formula, symmetry, system, theory, result
Sr4MgPd, F-43m, "wavelength: 633, thickness: 10", r2SCAN meta-GGA, mean absorption of a small sphere in water from 400 to 700 nm 43.7 μm² per μm³; mean absorption of a small sphere in water from 700 to 1350 nm 6.7 μm² per μm³; mean ε2 of the transitions between bands from 800 to 2500 nm 35.2
SrPd2Al2, I4/mmm, "wavelength: 633, thickness: 10", DFT (PBEsol), mean absorption of a small sphere in water from 400 to 700 nm 41.6 μm² per μm³; mean absorption of a small sphere in water from 700 to 1350 nm 3.2 μm² per μm³; mean ε2 of the transitions between bands from 800 to 2500 nm 34.2
Pr2MgSn4, Pnma, "wavelength: 633, thickness: 10", DFT (PBEsol), mean absorption of a small sphere in water from 400 to 700 nm 12.8 μm² per μm³; mean absorption of a small sphere in water from 700 to 1350 nm 4.1 μm² per μm³; mean ε2 of the transitions between bands from 800 to 2500 nm 48.2
Cu3RuO6, R-3, -, r2SCAN meta-GGA, mean absorption of a small sphere in water from 400 to 700 nm 26.7 μm² per μm³
Ru2Ir, Cmcm, "wavelength: 633, thickness: 10", DFT (PBEsol), mean absorption of a small sphere in water from 400 to 700 nm 6.0 μm² per μm³; mean absorption of a small sphere in water from 700 to 1350 nm 2.1 μm² per μm³; mean ε2 of the transitions between bands from 800 to 2500 nm 72.3
Ni2Ir2Pt, I4/mmm, "wavelength: 633, thickness: 10", DFT (PBEsol), mean absorption of a small sphere in water from 400 to 700 nm 9.6 μm² per μm³; mean absorption of a small sphere in water from 700 to 1350 nm 1.8 μm² per μm³; mean ε2 of the transitions between bands from 800 to 2500 nm 100.9
ZrBi3N, P2/m, "wavelength: 633, thickness: 10", r2SCAN meta-GGA, mean absorption of a small sphere in water from 400 to 700 nm 8.7 μm² per μm³; mean absorption of a small sphere in water from 700 to 1350 nm 2.3 μm² per μm³; mean ε2 of the transitions between bands from 800 to 2500 nm 62.2
Nb2Be17, R-3m, "wavelength: 633, thickness: 10", DFT (PBEsol), mean absorption of a small sphere in water from 400 to 700 nm 14.6 μm² per μm³; mean absorption of a small sphere in water from 700 to 1350 nm 5.8 μm² per μm³; mean ε2 of the transitions between bands from 800 to 2500 nm 34.8
K6AlO3, P-1, "wavelength: 633, thickness: 10", DFT (PBEsol), mean absorption of a small sphere in water from 400 to 700 nm 8.0 μm² per μm³; mean absorption of a small sphere in water from 700 to 1350 nm 52.9 μm² per μm³; mean ε2 of the transitions between bands from 800 to 2500 nm 5.8
SnBi8Se, R3m, -, r²SCAN+rVV10, mean absorption of a small sphere in water from 400 to 700 nm 8.0 μm² per μm³
Li2PtIn, F-43m, "wavelength: 633, thickness: 10", DFT (PBEsol), mean absorption of a small sphere in water from 400 to 700 nm 37.3 μm² per μm³; mean absorption of a small sphere in water from 700 to 1350 nm 2.1 μm² per μm³; mean ε2 of the transitions between bands from 800 to 2500 nm 24.5
TiW6Re3, P4/mmm, "wavelength: 633, thickness: 10", DFT (PBEsol), mean absorption of a small sphere in water from 400 to 700 nm 9.6 μm² per μm³; mean absorption of a small sphere in water from 700 to 1350 nm 4.2 μm² per μm³; mean ε2 of the transitions between bands from 800 to 2500 nm 83.6
InAlO2, R-3m, -, r2SCAN meta-GGA, mean absorption of a small sphere in water from 400 to 700 nm 7.7 μm² per μm³
WC-type zirconium monosulfide, P-6m2, -, r2SCAN meta-GGA, mean absorption of a small sphere in water from 400 to 700 nm 13.2 μm² per μm³
Mn4SbTe4, I-4, "wavelength: 633, thickness: 10", r2SCAN meta-GGA, mean absorption of a small sphere in water from 400 to 700 nm 11.9 μm² per μm³; mean absorption of a small sphere in water from 700 to 1350 nm 21.9 μm² per μm³; mean ε2 of the transitions between bands from 800 to 2500 nm 20.0
TiMn2, P63/mmc, -, r2SCAN meta-GGA, mean absorption of a small sphere in water from 400 to 700 nm 11.2 μm² per μm³
LiV2O4, Fd-3m, -, r2SCAN meta-GGA, mean absorption of a small sphere in water from 400 to 700 nm 0.4 μm² per μm³
RhPtAl2, Fm-3m, "wavelength: 633, thickness: 10", DFT (PBEsol), mean absorption of a small sphere in water from 400 to 700 nm 21.1 μm² per μm³; mean absorption of a small sphere in water from 700 to 1350 nm 8.3 μm² per μm³; mean ε2 of the transitions between bands from 800 to 2500 nm 12.1
La4Ir6O19, I23, "wavelength: 633, thickness: 10", DFT (PBEsol), mean absorption of a small sphere in water from 400 to 700 nm 3.9 μm² per μm³; mean absorption of a small sphere in water from 700 to 1350 nm 14.0 μm² per μm³; mean ε2 of the transitions between bands from 800 to 2500 nm 8.2
Ca3LaIr, P4/mmm, "wavelength: 633, thickness: 10", DFT (PBEsol), mean absorption of a small sphere in water from 400 to 700 nm 31.3 μm² per μm³; mean absorption of a small sphere in water from 700 to 1350 nm 7.5 μm² per μm³; mean ε2 of the transitions between bands from 800 to 2500 nm 31.7
WMn2, P63/mmc, -, r2SCAN meta-GGA, mean absorption of a small sphere in water from 400 to 700 nm 9.0 μm² per μm³
Na2Zn17, R-3m, "wavelength: 633, thickness: 10", DFT (PBEsol), mean absorption of a small sphere in water from 400 to 700 nm 8.1 μm² per μm³; mean absorption of a small sphere in water from 700 to 1350 nm 2.0 μm² per μm³; mean ε2 of the transitions between bands from 800 to 2500 nm 80.7
NaCuMn4Te6, Cm, "wavelength: 633, thickness: 10", r2SCAN meta-GGA, mean absorption of a small sphere in water from 400 to 700 nm 6.3 μm² per μm³; mean absorption of a small sphere in water from 700 to 1350 nm 13.7 μm² per μm³; mean ε2 of the transitions between bands from 800 to 2500 nm 7.4
Li2Bi2O5, C2/m, -, r2SCAN meta-GGA, mean absorption of a small sphere in water from 400 to 700 nm 16.3 μm² per μm³